Relaxed structures from a DFT study of Ta on Zn's site in MgZnSe2 (P-4m2)

They can include metastable forms and reference structures, such as a clean host or a free molecule. Learned potentials proposed many of the starting structures, and made any amorphous part.

A periodic cell (Mg12Se24TaZn11, charge +3), relaxed in DD-RSH-CAM:
48
Lattice="-4.0806 -8.1612 -5.8158 4.0806 -8.1612 5.8158 -8.1612 4.0806 5.8158" pbc="T T T"
Ta -2.048 -6.12 -2.904
Zn -6.324 -6.112 -2.749
Se -2.048 -8.128 -1.573
Se -2.056 -4.123 -1.557
Se -2.047 -12.255 -1.489
Se -6.118 -8.184 -1.521
Se -6.11 -4.039 -1.497
Mg -8.182 -4.156 -0.07
Mg -4.187 -8.148 0.074
Mg -4.183 -4.112 0.102
Se 0.047 -14.284 1.55
Se -4.063 -10.2 1.484
Se -0.038 -10.208 1.509
Se -8.133 -6.111 1.496
Se -4.052 -6.135 1.539
Se -0.015 -6.13 1.547
Se -4.074 -2.038 1.496
Se -0.036 -2.045 1.495
Se -8.213 -2.025 1.569
Zn -10.198 -6.341 2.739
Zn -6.127 -10.195 2.832
Zn -2.082 -10.159 2.913
Zn -6.1 -6.141 2.906
Zn -2.06 -2.082 2.928
Zn -2.035 -6.127 2.968
Zn -5.908 -2.038 3.087
Se -6.103 -12.21 4.264
Se -6.117 -8.188 4.273
Se -2.035 -8.176 4.34
Se 2.036 -8.145 4.34
Se -6.132 -4.112 4.314
Se -2.051 -4.086 4.319
Se -6.122 0.041 4.308
Mg -8.133 -8.059 5.723
Mg -4.102 -8.049 5.734
Mg -8.118 3.974 5.719
Mg -0.01 -8.153 5.831
Mg -4.073 -4.075 5.819
Mg -0.023 -4.064 5.807
Mg -4.072 -0.009 5.818
Mg -8.078 -4.058 5.889
Mg -8.07 -0.041 5.886
Se -4.066 -6.12 7.33
Se 0.015 -6.105 7.302
Se -4.101 -2.039 7.307
Zn -6.124 -5.902 8.573
Zn -2.011 -6.094 8.701
Zn -6.102 -2.041 8.72

A periodic cell (Mg12Se24TaZn11, charge +2, net moment 1 μB), relaxed in DD-RSH-CAM with forces of up to 0.24 eV/Å left:
48
Lattice="-4.0806 -8.1612 -5.8158 4.0806 -8.1612 5.8158 -8.1612 4.0806 5.8158" pbc="T T T"
Ta -2.044 -6.119 -2.914
Zn -6.245 -6.112 -2.804
Se -2.046 -8.178 -1.594
Se -2.052 -4.063 -1.582
Se -2.044 -12.254 -1.512
Se -6.11 -8.175 -1.51
Se -6.109 -4.047 -1.49
Mg -8.146 -8.17 0.003
Mg -4.132 -8.154 0.043
Mg -8.168 -4.118 -0.038
Mg -4.129 -4.093 0.062
Se -4.062 -10.2 1.489
Se -0.029 -10.206 1.483
Se -8.127 -6.115 1.493
Se -4.049 -6.128 1.516
Se -0.016 -6.127 1.507
Se -4.061 -2.035 1.502
Se -0.018 -2.038 1.479
Se -0.014 -14.278 1.558
Se -8.144 -2.028 1.581
Zn -10.191 -6.255 2.788
Zn -6.118 -10.197 2.858
Zn -2.058 -10.176 2.907
Zn -6.094 -6.134 2.905
Zn -2.029 -6.125 2.944
Zn -2.035 -2.062 2.918
Zn -5.981 -2.039 3.019
Se -6.105 -12.214 4.293
Se -6.108 -8.18 4.292
Se -2.03 -8.173 4.327
Se 2.033 -8.146 4.314
Se -6.116 -4.103 4.315
Se -2.034 -4.082 4.308
Se -6.114 0.027 4.316
Mg -8.145 -8.107 5.744
Mg -0.001 -8.151 5.829
Mg -4.082 -8.098 5.768
Mg -8.115 -4.067 5.841
Mg -4.061 -4.078 5.814
Mg -0.006 -4.073 5.81
Mg -8.112 -0.021 5.846
Se -4.065 -6.12 7.322
Se 0.005 -6.109 7.319
Se -4.086 -2.042 7.312
Zn -6.128 -5.985 8.614
Zn -2.025 -6.102 8.72
Zn -6.113 -2.041 8.704
Mg -4.061 -4.132 11.562

A periodic cell (Mg12Se24TaZn11, charge +1, net moment 2 μB), relaxed in DD-RSH-CAM:
48
Lattice="-4.0806 -8.1612 -5.8158 4.0806 -8.1612 5.8158 -8.1612 4.0806 5.8158" pbc="T T T"
Zn -6.199 -6.125 -2.869
Ta -2.042 -6.12 -2.906
Se -2.054 -12.254 -1.508
Se -6.121 -8.167 -1.505
Se -2.045 -8.213 -1.488
Se -6.112 -4.074 -1.509
Se -2.045 -4.026 -1.486
Mg -8.158 -8.166 0.005
Mg -4.124 -8.171 0.039
Mg -8.157 -4.114 -0.03
Mg -4.12 -4.079 0.043
Se -0.052 -14.28 1.482
Se -4.083 -10.212 1.51
Se -0.014 -10.212 1.504
Se -8.147 -6.12 1.505
Se -4.071 -6.125 1.51
Se -0.005 -6.123 1.503
Se -8.109 -2.033 1.49
Se -4.067 -2.03 1.507
Se -0.007 -2.028 1.508
Zn -6.127 -10.203 2.897
Zn -2.054 -10.193 2.908
Zn -10.194 -6.192 2.86
Zn -6.109 -6.126 2.909
Zn -2.034 -6.12 2.914
Zn -2.038 -2.051 2.921
Zn -6.046 -2.035 2.96
Se -6.118 -12.235 4.308
Se -6.116 -8.167 4.303
Se -2.034 -8.162 4.305
Se 2.026 -8.147 4.311
Se -6.117 -4.088 4.31
Se -2.042 -4.084 4.308
Se -6.12 0.013 4.316
Mg -0.009 -8.154 5.819
Mg -8.163 -8.125 5.77
Mg -4.073 -8.115 5.782
Mg -8.121 -4.085 5.843
Mg -4.073 -4.076 5.816
Mg -0.013 -4.078 5.814
Mg -8.124 0.004 5.849
Se -4.08 -6.116 7.324
Se -0.016 -6.116 7.317
Se -4.082 -2.041 7.32
Zn -2.044 -6.113 8.726
Zn -6.127 -6.047 8.678
Zn -6.118 -2.039 8.71
Mg -4.084 -4.115 11.59

A periodic cell (Mg12Se24TaZn11, net moment 3 μB), relaxed in DD-RSH-CAM:
48
Lattice="-4.0806 -8.1612 -5.8158 4.0806 -8.1612 5.8158 -8.1612 4.0806 5.8158" pbc="T T T"
Zn -6.12 -6.141 -2.942
Se -6.095 -4.091 -1.57
Se -2.008 -12.25 -1.517
Se -6.123 -8.163 -1.514
Se -2.065 -8.136 -1.532
Se -2.069 -4.091 -1.534
Mg -8.141 -4.158 -0.108
Mg -4.055 -12.244 -0.022
Mg -8.155 -8.157 -0.003
Mg -4.086 -8.146 -0.015
Mg -4.092 -4.084 -0.02
Se -7.779 -2.034 1.251
Se 0.023 -14.29 1.536
Se -4.069 -10.2 1.477
Se 0.017 -10.194 1.466
Se -8.143 -6.111 1.494
Se -4.061 -6.112 1.491
Se 0.035 -6.11 1.457
Se -3.975 -2.036 1.478
Se 0.054 -2.042 1.484
Ta -9.853 -2.032 2.664
Zn -6.103 -10.203 2.874
Zn -2.022 -10.199 2.864
Zn 2.032 -10.197 2.905
Zn -10.173 -6.118 2.919
Zn -6.098 -6.114 2.88
Zn -1.994 -6.097 2.856
Zn -1.96 -2.036 2.9
Zn -5.935 -2.032 2.951
Se -1.989 -8.139 4.238
Se -6.132 -12.242 4.276
Se -6.122 -8.163 4.275
Se 2.064 -8.152 4.293
Se -6.1 -4.083 4.297
Se -2.015 -4.082 4.291
Se -6.11 0.016 4.299
Mg -4.045 -8.076 5.699
Mg -8.148 -12.225 5.82
Mg -8.137 -8.187 5.824
Mg 0.017 -8.158 5.79
Mg -8.17 -4.075 5.777
Mg -4.055 -4.085 5.801
Mg -8.177 0.013 5.777
Se -4.088 -6.127 7.303
Se -0.005 -6.123 7.296
Se -4.065 -2.043 7.297
Zn -2.044 -6.121 8.687
Zn -6.102 -2.039 8.702

A periodic cell (Mg12Se24TaZn11, charge -1, net moment 2 μB), relaxed in DD-RSH-CAM:
48
Lattice="-4.0806 -8.1612 -5.8158 4.0806 -8.1612 5.8158 -8.1612 4.0806 5.8158" pbc="T T T"
Zn -6.198 -6.145 -2.866
Zn -2.014 -10.131 -2.84
Se -2.036 -7.971 -1.599
Se -1.963 -12.177 -1.468
Se -6.114 -8.161 -1.45
Se -6.089 -4.062 -1.526
Se -2.011 -3.981 -1.296
Mg -8.144 -4.101 -0.057
Mg -4.022 -12.229 -0.004
Mg -8.165 -8.144 0.041
Mg -4.021 -8.128 -0.004
Mg -0.029 -8.061 -0.018
Mg 0.057 -4.064 0.121
Mg -4.109 -4.047 0.072
Se -0.176 -14.34 1.421
Se -0.127 -10.076 1.446
Se -4.093 -10.185 1.488
Se -8.17 -6.081 1.502
Se -4.07 -6.106 1.527
Se -7.979 -2.079 1.459
Se -4.041 -1.974 1.524
Se 0.046 -1.979 1.541
Se 0.017 -6.098 1.581
Ta -10.212 -1.684 2.668
Zn -6.151 -10.196 2.845
Zn -2.065 -10.124 2.926
Zn -6.123 -6.098 2.885
Zn -1.997 -2.022 2.916
Zn -2.035 -6.137 2.959
Zn -6.01 -2.025 2.983
Zn 2.04 -6.138 3.056
Se -6.143 -8.151 4.206
Se 1.975 -8.246 4.21
Se -6.138 -12.194 4.328
Se -6.111 -4.077 4.331
Se -2.006 -4.053 4.316
Se -6.121 0.035 4.342
Se -2.135 -8.142 4.389
Mg 3.947 -8.217 5.694
Mg 0.028 -8.118 5.749
Mg -4.053 -4.037 5.816
Mg -8.031 -8.129 5.909
Mg -4.253 -8.131 5.915
Se -0.021 -6.107 7.331
Se -4.009 -6.024 7.31
Se -4.135 -2.016 7.329
Zn -6.161 -7.196 7.9
Zn -2.047 -6.079 8.738

A periodic cell (Mg12Se24TaZn11, charge -2, net moment 3 μB), relaxed in DD-RSH-CAM with forces of up to 0.10 eV/Å left:
48
Lattice="-4.0806 -8.1612 -5.8158 4.0806 -8.1612 5.8158 -8.1612 4.0806 5.8158" pbc="T T T"
Zn -1.993 -10.112 -2.802
Zn -6.25 -6.142 -2.827
Se -2.048 -7.943 -1.649
Se -6.098 -4.05 -1.505
Se -1.917 -12.182 -1.449
Se -6.106 -8.173 -1.436
Se -1.908 -4.068 -1.335
Mg -0.061 -8.019 -0.069
Mg -3.987 -12.235 0
Mg -3.98 -8.121 -0.028
Mg -8.145 -4.014 0.018
Mg -4.014 -4.048 -0.016
Mg -8.138 -8.135 0.071
Se -0.397 -14.402 1.32
Se -0.181 -10.03 1.417
Se -4.097 -10.181 1.479
Se -8.156 -6.06 1.504
Se -4.046 -6.085 1.502
Se -3.982 -1.999 1.504
Se 0.085 -1.99 1.547
Se 0.026 -6.095 1.593
Se -7.949 -2.064 1.571
Ta -10.391 -1.697 2.481
Zn -6.15 -10.193 2.845
Zn -2.076 -10.106 2.94
Zn -6.098 -6.066 2.867
Zn -1.958 -2.026 2.908
Zn -2.034 -6.153 2.967
Zn -5.962 -2.009 2.964
Zn 2.039 -6.141 3.076
Se 1.946 -8.281 4.176
Se -6.137 -8.132 4.165
Se -6.126 -12.181 4.344
Se -6.085 -4.066 4.342
Se -1.985 -4.058 4.326
Se -2.178 -8.139 4.43
Se -6.068 0.042 4.359
Mg 3.929 -8.264 5.668
Mg 0.02 -8.127 5.752
Mg -4.038 -4.061 5.83
Mg -8.073 0.015 5.928
Mg -7.949 -8.154 5.979
Mg -4.348 -8.187 5.99
Se -0.062 -6.108 7.336
Se -4.031 -6.038 7.333
Se -4.136 -2.029 7.333
Zn -6.214 -7.165 7.953
Zn -2.07 -6.076 8.758

A periodic cell (Mg12Se24TaZn11, charge -3, net moment 4 μB), relaxed in DD-RSH-CAM:
48
Lattice="-4.0806 -8.1612 -5.8158 4.0806 -8.1612 5.8158 -8.1612 4.0806 5.8158" pbc="T T T"
Zn -6.386 -6.035 -2.748
Se -1.991 -8.005 -1.665
Se -1.893 -12.23 -1.449
Se -6.128 -8.148 -1.425
Se -2.07 -4.242 -1.392
Se -6.332 -3.992 -1.375
Mg -3.963 -8.078 -0.084
Mg -0.037 -16.214 0.019
Mg -3.962 -12.244 -0.002
Mg -0.039 -8.104 -0.041
Mg -0.043 -4.064 0.026
Mg -4.143 -4.012 -0.047
Mg -8.146 -8.09 0.095
Mg -8.501 -3.835 0.205
Se -4.077 -10.154 1.427
Se -0.152 -10.122 1.46
Se -4.036 -6.059 1.477
Se -8.149 -6.011 1.496
Se -3.9 -1.991 1.514
Se 0.12 -1.997 1.504
Se -0.456 -14.3 1.56
Se 0.039 -6.102 1.55
Se -7.64 -1.957 1.577
Ta -10.174 -1.876 2.259
Zn -6.144 -10.189 2.788
Zn -6.086 -6.045 2.833
Zn -2.014 -6.15 2.934
Zn -1.883 -1.988 2.904
Zn -2.089 -10.151 2.958
Zn -10.128 -6.087 3
Zn 2.045 -6.183 3.067
Zn -5.796 -1.983 3.078
Se -6.141 -8.124 4.095
Se -6.201 -12.197 4.22
Se 2.041 -8.256 4.279
Se -1.95 -4.049 4.305
Se -2.166 -8.127 4.394
Se -6.053 -4.083 4.365
Se -6.087 0.082 4.409
Mg 0.029 -8.132 5.742
Mg -3.996 -4.075 5.823
Mg -7.896 -8.256 5.982
Mg -4.387 -8.234 5.967
Se -4.088 -6.061 7.293
Se -0.126 -6.118 7.313
Se -4.148 -2.024 7.292
Zn -6.193 -7.311 7.953
Zn -2.142 -6.107 8.708

A periodic cell (Mg12Se24TaZn11, net moment 1 μB), relaxed in DD-RSH-CAM with forces of up to 0.16 eV/Å left:
48
Lattice="-4.0806 -8.1612 -5.8158 4.0806 -8.1612 5.8158 -8.1612 4.0806 5.8158" pbc="T T T"
Zn -6.169 -6.125 -2.906
Ta -2.055 -6.119 -2.883
Se -2.047 -12.261 -1.514
Se -6.118 -8.166 -1.503
Se -2.042 -8.213 -1.482
Se -6.119 -4.084 -1.509
Se -2.051 -4.025 -1.484
Mg -8.155 -8.16 0.005
Mg -4.087 -8.159 0.015
Mg -8.157 -4.085 -0.007
Mg -4.091 -4.086 0.016
Mg -0.006 -4.077 0.011
Se -0.06 -14.279 1.47
Se -4.092 -10.209 1.508
Se -0.008 -10.207 1.492
Se -8.143 -6.118 1.505
Se -4.074 -6.123 1.512
Se 0.001 -6.12 1.495
Se -8.112 -2.032 1.487
Se -4.056 -2.037 1.509
Se 0.022 -2.031 1.498
Zn -6.127 -10.204 2.911
Zn -2.045 -10.204 2.899
Zn 2.022 -10.165 2.904
Zn -10.186 -6.152 2.906
Zn -6.11 -6.117 2.915
Zn -2.027 -6.12 2.902
Zn -6.077 -2.028 2.919
Zn -2.01 -2.041 2.9
Se -6.124 -12.238 4.32
Se -6.115 -8.162 4.312
Se -2.034 -8.162 4.298
Se 2.024 -8.141 4.304
Se -6.114 -4.076 4.315
Se -2.033 -4.079 4.303
Se -6.125 0.007 4.328
Mg -0.006 -8.16 5.819
Mg -8.165 -8.149 5.79
Mg -4.07 -8.145 5.802
Mg -8.153 -4.078 5.821
Mg -4.068 -4.084 5.814
Mg 0 -4.084 5.815
Se -4.095 -6.118 7.321
Se -0.04 -6.121 7.327
Se -4.078 -2.042 7.317
Zn -2.069 -6.12 8.736
Zn -6.121 -2.041 8.715
Mg -4.094 -4.09 11.61

A periodic cell (Mg12Se24TaZn11, net moment 3 μB), relaxed in DD-RSH-CAM with forces of up to 0.30 eV/Å left:
48
Lattice="-4.0806 -8.1612 -5.8158 4.0806 -8.1612 5.8158 -8.1612 4.0806 5.8158" pbc="T T T"
Ta -2.302 -6.116 -3.075
Zn -2.026 -10.146 -2.888
Zn -6.236 -6.121 -2.857
Se -2.059 -12.217 -1.534
Se -6.096 -8.163 -1.485
Se -1.988 -8.125 -1.472
Se -6.099 -4.08 -1.482
Se -1.973 -4.105 -1.47
Mg -4.045 -8.162 0.019
Mg -8.137 -8.146 0.019
Mg -8.148 -4.051 0.03
Mg -4.038 -4.075 0.014
Se -0.289 -14.286 1.295
Se -4.069 -10.21 1.506
Se 0.012 -10.223 1.52
Se -8.149 -6.103 1.516
Se -4.069 -6.117 1.513
Se 0.013 -6.126 1.54
Se -4.061 -2.035 1.514
Se 0.02 -2.028 1.53
Se -8.146 -2.026 1.558
Zn -6.116 -10.204 2.9
Zn -2.031 -10.214 2.911
Zn 2.045 -10.242 2.925
Zn -6.108 -6.107 2.907
Zn -2.041 -6.124 2.921
Zn -6.1 -2.028 2.929
Zn -2.028 -2.039 2.914
Se -6.084 -12.243 4.299
Se -6.094 -8.161 4.295
Se -2.037 -8.175 4.312
Se 2.032 -8.182 4.284
Se -6.107 -4.077 4.321
Se -2.04 -4.079 4.314
Se -6.093 0.011 4.331
Mg -8.164 -8.084 5.729
Mg -8.151 3.992 5.74
Mg -4.069 -8.176 5.828
Mg 0.009 -8.17 5.809
Mg -4.074 -4.084 5.825
Mg 0.003 -4.081 5.811
Mg -8.121 -4.075 5.853
Mg -8.108 -0.01 5.862
Se -4.091 -6.128 7.32
Se -0.049 -6.126 7.31
Se -4.072 -2.038 7.323
Zn -2.065 -6.13 8.721
Zn -6.101 -2.04 8.738
